Simulation summary

rev-vdW-DF2 gives the band of the O-H stretch of OH bonded to Si (one mode per cell) at the reacting site before the step Hf-O-H* + TiCl4 → Hf-O-TiCl3* + HCl (earlier: HfCl4 binds at O-H and loses Cl as HCl, then H2O replaces the grafted group's Cl with OH, releasing HCl (three times)) on low-cristobalite SiO2(101) (single-silanol coverage: 4.9 nm⁻²) (computational cell 1.6 nm² in area) (remark: such values missed their lab check in r2SCAN+rVV10) a harmonic wavenumber of 3654 cm-1.